We ran r²SCAN on orthorhombic Ba₃CaBe₂N₄ (barium calcium beryllium nitride) (Amm2, #38) and found that its electron band mass is 1.11 mₑ.

When Hf2InC (R3m) is calculated with PBEsol, the volume is 17.2 Å³/atom.

When Ti2Ni2InSb (I-42d) is calculated with PET-OMat-S (machine-learned potential), the second-order elastic constant C44 is 59.89 GPa, the Poisson's ratio νH in the Hill approximation is 0.276, the vL (polycrystal) is 5.343 km/s, the polycrystalline transverse sound velocity is 2.971 km/s and the ΘD (elastic) is 379.4 K.

We ran r2SCAN+rVV10 on rhombohedral ScGaN₂ (scandium gallium nitride) (R3̄m, #166) (+1% [0001] uniaxial strain) and found that its E(ε) − E(0) is 1.344 meV per atom and its uniaxial normal stress (compression negative) is 4.209 GPa.

We ran HSE06 on tetragonal YNbO₄ and found that its a-axis length is 5.185 angstrom, its cell parameter along the c axis is 10.97 angstrom, its crystal density is 5.535 g cm⁻³ and its average nearest-neighbor distance is 1.940 angstrom. In experiments on YNbO4 (I41/a), a = 5.16, c = 10.91 Å (scheelite) and the density is 5.7 g/cm³ (fergusonite, tetragonal, natural mineral).

When rhombohedral Al₅P₄Sb (R3m, #160) (-0.5% biaxial strain parallel to (0001)) is calculated with HSEsol, the calculated band-gap energy is 0.36 eV.

When monoclinic Ag₂HgSiSSe₃ (Cm, #8) is calculated with PBEsol, the arithmetic mean of the Voigt and Reuss shear moduli is 14.25 GPa, the VRH-averaged elastic modulus E is 39.03 GPa, the Poisson's ratio νH in the Hill approximation is 0.370, the vL (polycrystal) is 3.350 km/s and the polycrystalline transverse sound velocity is 1.522 km/s.

We ran LDA on monoclinic ScInSb₂Se₆ (Pm, #6) and found that its E_f is -0.67 eV/atom.

We ran PET-OMat-S (machine-learned potential) on PtSi4C4Sn (P3m1) (+1.5% biaxial strain in the (11-20) plane) and found that its E(ε) − E(0) is 6.464 meV per atom and its average of the two in-plane principal stresses (tension taken as positive) is 5.249 GPa.

We ran PET-MAD-S 1.6 (machine-learned potential) on orthorhombic Ta-Ir compound Ta₃Ir₅ (Amm2, #38) (12 GPa) (remark: without LO-TO splitting) and found that its top zone-centre optical mode is 227 cm⁻¹.

When Hf4NbMo (Cmmm) is calculated with LDA, the density of states N(E) averaged over approximately EF ± 0.4 eV is 1.171 states/eV per atom.

When NaOsF6 (R-3) is calculated with HSE06, the max. atomic spin moment ms is 1.724 μB.